Computed values

At the r2SCAN+rVV10 level, a (100)-cut slab of B1-MgO (Fm-3m) with 7 cationic layers and vacuum on both sides (3×3 cell with bare faces: 1 Zn substituted for Mg, 79 Å² cell, dopant layer = outermost cation layer) (remark: not checked against measurements) shows a solution energy (taking up wurtzite ZnO and giving off rock-salt MgO) of -0.025 eV per Zn and a Δ(E_vac,near − E_vac,far) on doping (faces near to and far from the dopants) of 0.07 eV. According to r2SCAN+rVV10, a free-standing (001) slab of monoclinic (P21/c) Hf0.5Zr0.5O2 with 6 cation layers (Hf and Zr on alternating planes, 2×1 lateral cell, bare faces, 1 Zn_Hf + 1 V_O in each 53 Å² cell, dopants at the film centre) (remark: not checked against measurements) has an incorporation energy of Zn from wurtzite ZnO, with monoclinic HfO2 as by-product of 1.495 eV per Zn. According to one-shot HSE06 on r2SCAN+rVV10 orbitals and geometries, a free-standing (101) slab of tetragonal (P42/nmc) ZrO2 with 6 cation layers (indices referred to a 3.6 × 3.6 × 5.2 Å cell, clean surfaces, 1 Zn substituting for Zr and 1 O vacancy per 45 Å² surface cell, dopants in the top cation layer) (remark: not checked against measurements; the doped film is only metastable) has an incorporation energy of Zn from wurtzite ZnO, with monoclinic ZrO2 as by-product of 0.220 eV per Zn.